DFT results

rev-vdW-DF2 run on Mo(NMe2)4 adsorbed on W(110), with half a layer of O in threefold hollows (2×1), not dissociated, surface concentration 0.88E14 cm-2 (remark: not checked against measurements) finished: adsorption energy E_ads (negative = exothermic) = -2.02 eV
GGA-PBEsol run on wz-AlN:In (8.33 at.% of cations) with In in unbroken [0001] columns, fully relaxed Al44In4N48 supercell (remark: not checked against measurements) finished: unit-cell dimension a = 3.146 Å, c-axis length = 5.047 Å
RPBE//r²SCAN+rVV10 run on disordered RuO2 layer on Ru(0001), with 3.8 OH per nm² (a model of ruthenium's native oxide), reaction AcOH → OAc* + H* (by O-H scission; AcOH = acetic acid), 1.57 nm² cell (remark: not checked against measurements; its electronic state is in doubt; one patch of a glass that a learned potential made) finished: ΔE, separated reactants → adsorbed products = -0.06 eV
rev-vdW-DF2 run on loss of one H atom from adsorbed TaH(CH3)3Cl to the surface, forming Ta(CH3)3Cl* and H*, on Al-terminated Al3Ta(110) (remark: this method missed its lab check) finished: activation energy from the adsorbed reactant = 0.57 eV